Simulation summary

Calculations on orthorhombic MoSnSe4 (molybdenum tin selenide) in #44 with r2SCAN+rVV10 yield a density of states within about 0.2 eV of the Fermi level of 0.273 states/eV per atom, a spin polarisation near the Fermi level of 64.29 % and a largest spin moment on one atom of 1.460 μB.